| crystal | method | remark | result |
|---|---|---|---|
| F-43m CdS(110) on R-3m KSmS2(10-14) | r²SCAN+rVV10 with HSE06 band edges | 4f levels left out | VBM of CdS relative to KSmS2 0.169 eV; CBM of CdS relative to KSmS2 -0.812 eV |
| I-42m Zr3GeO8(101) on P31c Si3N4(10-10) | r²SCAN+rVV10 with HSE06 band edges | - | VBM of Zr3GeO8 relative to Si3N4 -1.77 eV; CBM of Zr3GeO8 relative to Si3N4 -2.19 eV |
| GaN(110) [F-43m] with a MnO(100) [Fm-3m] overlayer, lattice match 2 | r²SCAN+rVV10 with HSE06 band edges | - | VBM of MnO relative to GaN 0.0928 eV; CBM of MnO relative to GaN 0.0982 eV |
| CdZnTe2(112) [P-4m2] [zincblende (110)] with a MgCl2(0001) [P-3m1] overlayer | r²SCAN+rVV10 with HSE06 band edges | - | VBM of MgCl2 relative to CdZnTe2 -3.64 eV; CBM of MgCl2 relative to CdZnTe2 1.83 eV |